With DFT (r2SCAN), we obtain for a neutral Si vacancy in Cr6InSi (space group Pm-3) (32-atom cell) a density of electronic states g(E) within roughly 0.4 eV on either side of the Fermi level of 0.722 states/eV per atom.
With HISS, we obtain for a neutral palladium antisite on the zinc site in ZnPd2Mg (space group I4/mmm, tetragonal) (32-atom supercell) a density of electronic states g(E) within roughly 0.4 eV on either side of the Fermi level of 0.188 states/eV per atom.
Calculations on a neutral rhodium vacancy in Rh3Ca2As (space group R-3m, rhombohedral) (24-atom supercell) with DFT (PBEsol) yield a density of electronic states g(E) within roughly 0.4 eV on either side of the Fermi level of 0.520 states/eV per atom.
With HSE03, we obtain for a substitutional arsenic impurity at the germanium site (site 6 of 8) in SnGe2 (space group Cm, monoclinic) (1 in every 24 substituted) a density of electronic states g(E) within roughly 0.4 eV on either side of the Fermi level of 0.144 states/eV per atom.
Calculations on WTi (space group R3, rhombohedral) with vdW-DF3-opt2 (remark: doubtful: the average over energy may be far from the value at the Fermi level itself, and can even change the other way) yield a density of electronic states g(E) within roughly 0.4 eV on either side of the Fermi level of 1.091 states/eV per atom.
Calculations on a neutral indium antisite on the scandium site (10-fold site) in In2Sc4O (space group I4/mmm, tetragonal) (35-atom supercell) with DFT (r2SCAN) yield a density of electronic states g(E) within roughly 0.4 eV on either side of the Fermi level of 0.457 states/eV per atom.
With r2SCAN+D3(BJ)-ATM, we obtain for neutral interstitial fluorine in AlGa3N3As (space group Cm, monoclinic) (32-atom supercell) a density of electronic states g(E) within roughly 0.4 eV on either side of the Fermi level of 0.051 states/eV per atom.
Calculations on lanthanum polonide (space group Fm-3m, cubic) with DFT (PBEsol) yield a density of electronic states g(E) within roughly 0.4 eV on either side of the Fermi level of 0.741 states/eV per atom.
Calculations on a neutral silicon vacancy (site 1 of 2) in Mo2TiSi2C5 (space group R3m, rhombohedral) (40-atom supercell) with GAM yield a density of electronic states g(E) within roughly 0.4 eV on either side of the Fermi level of 0.410 states/eV per atom.
Calculations on a neutral Se vacancy (3-fold site) in Sb3Se4 (space group R-3m) (49-atom cell) with TM yield a density of electronic states g(E) within roughly 0.4 eV on either side of the Fermi level of 0.355 states/eV per atom.
With DFT (r2SCAN), we obtain for Bi2YbO4I (space group P4/mmm, tetragonal) (remark: doubtful: two programs disagree under PBEsol) a density of electronic states g(E) within roughly 0.4 eV on either side of the Fermi level of 1.435 states/eV per atom.
Calculations on neutral interstitial aluminum in Al11RhCa (space group P-1, triclinic) (26-atom supercell) with DFT (PBEsol) yield a density of electronic states g(E) within roughly 0.4 eV on either side of the Fermi level of 0.397 states/eV per atom.